Calculations on an added Y atom (bonded to 7 O at 2.20 to 2.71 Å; 3.6 Å into the amorphous Al2O3 from the electrode's outer plane) at Y on Al's site (3.6 Å into the amorphous Al2O3 from the electrode's outer plane) in a stack of TiN(001)/a-Al2O3/TiN(001) stack with 5.2 extra O atoms per nm² with LAK ΔSCF on r2SCAN geometries (remark: atoms' shifts narrowly missed their lab check; one small model of the interface; the stack has a lower, rebuilt form; includes a wider rearrangement of the stack; atoms move off their sites; the oxide's binding energies are probably too high) yield an Y 3d binding energy relative to gas-phase YF3 (solid referenced to the Fermi level, gas to the vacuum level) of -7.63 eV.
Calculations on the mean line of the regular Y atoms inside the amorphous Y2O3 in a stack of a-Y2O3/a-SiO2 stack with HSE06 ΔSCF (remark: one small model of the interface) yield an Y 3d binding-energy shift from gaseous YF3, with the solid referenced to the VBM of amorphous Y2O3 and the gas to the vacuum level of -11.47 eV.